Calculated properties

Q: What does optB88-vdW//r2SCAN+rVV10 give for an inhibitor layer of phenol (bound by phenol → C6H5O* + ½ H2) on clean (110) surface of molybdenum (1.54 nm² cell) (remark: r2SCAN+rVV10 missed its lab check on layers' densities and losses; its electronic state is in doubt)?
A: The reaction energy per added molecule from 2.6 to 3.3 per nm² is -0.26 eV.